Calculated properties

1. NiAl2GeO6 [R3], (2-1-16) surface: r²SCAN E_surf 1.85 J/m^2
2. Be23Si5N22 [Pm], (100) surface: r²SCAN E_surf 1.92 J/m^2
3. Cr6PdGa4 [Cmc21], (110) surface: r²SCAN E_surf 1.77 J/m^2
4. MnP-type NiSi [Pnma], (011) surface, no spin: r²SCAN E_surf 1.73 J/m^2
5. VO5As [Pnma], (100)-oriented surface: r²SCAN E_surf 0.56 J/m^2
6. Mn2BaSbP [I4mm], (107)-oriented surface: r²SCAN (remark: may be polar) E_surf 0.89 J/m^2
7. Fe2ZrGe2 [I4/mmm], (103)-oriented surface: r²SCAN E_surf 1.19 J/m^2
8. Ga3Pd4Y [P6_3/mmc], (0001)-oriented surface: r²SCAN E_surf 1.16 J/m^2